With r2SCAN+rVV10//rev-vdW-DF2, we obtain for the reaction Ru(CH2CHCHCH2)(PhEt)* + O* → Ru(PhEt)* + CH2CHCHCH2O* on Ru(10-15) precovered with 5.9 O per nm² (1.69 nm² cell, PhEt: ethylbenzene) (remark: the same calculation in rev-vdW-DF2 missed its lab check on clean surfaces' barriers; the layer rearranges into a higher form than its reference, and a lower one may exist; the search may have missed a lower arrangement of the layer; only an estimate, as no saddle converged) an energy barrier measured from the isolated adsorbed reactants of 0.53 eV. Calculations on XeF₂ on unpassivated In₀.₅Ga₀.₅As(110) (non-dissociative adsorption, θ = 0.69 nm⁻²) with RPBE-D3//r2SCAN+rVV10 (remark: the same calculation in r2SCAN+rVV10 missed its lab check; the alloy is an ordered stand-in; at best metastable, as a reacted form is lower in r2SCAN+rVV10) yield an Ead (negative values indicate attraction to the surface) of -0.47 eV. With r2SCAN+rVV10, we obtain for O₃ on the GaN(101̄0) surface, terminated by F on the outermost Ga and H on the outermost N, one per atom (non-dissociative adsorption, θ = 1.01 nm⁻²) a d_min(H···O) for N-H···O hydrogen bonds donated by the surface of 2.22 Å and a largest Δr(O–O) upon adsorption of -0.002 Å. With G0W0@ωB97X-D3(BJ)//ωB97X-D3(BJ), we obtain for gaseous AlMe(OH)2 (name: dihydroxo(methyl)aluminium) (remark: not checked against measurements) an EB of occupied level 8 (numbered from the HOMO, degenerate levels grouped) of 17.5 eV, an EB of occupied level 9 (numbered from the HOMO, degenerate levels grouped) of 22.3 eV and an EB of occupied level 10 (numbered from the HOMO, degenerate levels grouped) of 30.6 eV. Calculations on Sn_Ga–Li_Ga in beta-Ga₂O₃ [C2/m, no. 12] (lowest-energy configuration for each charge state) with HSE06 (remark: the supercell may bias an open shell's anisotropy; not checked against measurements) yield a lowest principal elastic dipole moment at charge 0 (positive sign: defect expands the lattice) of 7.4 eV, a middle principal value of the elastic dipole tensor Pij at q = 0 (positive = expands the crystal) of 10.3 eV and a P1 in the 0 charge state (elastic dipole principal values ordered P1 ≥ P2 ≥ P3, positive for dilatation of the crystal) of 11.8 eV. Calculations on a Si atom (bonded to 3 C at 1.89 to 1.94 Å and 1 Si at 2.43 Å; 1.5 Å from the defect's centre; 0.7 Å into the 4H-SiC from the interface) at an O vacancy (charge 0; 0.6 Å into the amorphous SiO2 from the interface) in a stack of 4H-SiC(112̄0)/SiO₂ interface structure with HSE06 ΔSCF (remark: atoms' shifts narrowly missed their lab check; one small model of the interface; the frozen core made Si's shifts 12% too large in test molecules) yield a Si 2p core-level shift relative to the same atom in the defect-free structure of -0.62 eV. Calculations on one impact of a neutral 25 eV Ar atom on Ge(100)-(2×1) surface with all dimers doubly occupied by Cl (one per dimer atom) (0° incidence (along the normal), aimed 0.1 Å from the top Ge atom, passing an Cl 2.0 Å above the top at 0.70 Å and an Ge at the top at 0.10 Å, slab temperature 0 K) with r2SCAN molecular dynamics (remark: one trajectory, not a mean) yield a final kinetic energy Ek of the atoms left behind after a 495 fs simulation of 6.53 eV, an increase in potential energy at the end of the 495 fs run of 11.98 eV and a dissipated energy E_diss from damping that mimics the surrounding solid (end of run, 495 fs) of 6.00 eV. Calculations on H₃PO₄ attack on a SiF₃-OSi(OH)₃ cluster representing SiO₂ with Si–O bond rupture in aqueous medium (6 extra explicit H2O, [etchant] = 1 M, associative alternative to the lowest pathway found) with LC-ωPBE-D3(BJ)/SMD//B3LYP-D4 (remark: this method missed its lab check) yield an activation free energy at 25 °C (largest rise from the reactants or any earlier minimum) of 46.8 kJ/mol. With LAK on r2SCAN geometries, we obtain for an O atom (bonded to 1 In and 3 Zn; 3.61 Å from the defect) at an O vacancy holding one H (charge -1; as H on metal; the missing O was bonded to 1 Ga and 3 Zn; nearest metals Ga at 1.8 Å, Zn at 2.0 Å, Zn at 2.0 Å, Zn at 2.6 Å and In at 3.3 Å) in amorphous oxide with a metal composition of In:Ga:Zn = 1:3:6 (remark: such values missed their lab check; a learned potential made the glass; it may ionize in a larger cell; metals trap two of the electrons, and in HSE06 such forms are almost never as stable as charge +1) a C_Q(¹⁷O) of -2.54 MHz. Calculations on an Al_Zr + V_O complex at the (010)-plane 180° domain wall in Pca2₁ orthorhombic ZrO₂ (tetragonal mode preserved across the wall, polar layers in registry, charge state +1, defect pair at (0, 0, 0) and (0.25, -0.25, -0.25) in the nonpolar parent cell, 3-fold coordinated O site, one pair per 54 Å² of wall, wall motion with O remaining inside its cation tetrahedron) with PBEsol on r2SCAN+rVV10 geometries (remark: not checked against measurements; the wall slides freely from some places; uncorrected for its images' field, which can attract the wall) yield an overall migration barrier of the domain wall past the defect in the easier direction of 0.297 eV and an overall energy barrier for the domain wall to pass the defect, harder direction of 0.399 eV. With non-spin-polarized r2SCAN+rVV10//rev-vdW-DF2 in VASP, we obtain for the reaction SiH4* + F* → SiH3* + HF* on HfSi(210) (remark: the same calculation in rev-vdW-DF2 missed its lab check; these minima needn't be the lowest) a forward Eb with the local minimum just ahead of the TS on the path as initial state of 1.824 eV and a reverse barrier height measured from the first local minimum past the saddle point of 0.111 eV. With HSE06, we obtain for defect complex of Ge_Ga and H near the interface of amorphous HfO₂ on amorphous InGaZnO₄ (distance from interface 1 into the amorphous InGaZnO₄: 2.9 Å) (remark: one site in one model; not checked against measurements) an energy required to remove the H atom to a free atom, with the Fermi level at the VBM of amorphous InGaZnO₄ of 5.33 eV, a dissociation energy for release of a free H atom, EF at midgap of a-InGaZnO₄ of 4.01 eV and an Eb(H) at EF = EC of a-InGaZnO₄ (vs. free H atom, Eb > 0 means bound) of 2.70 eV.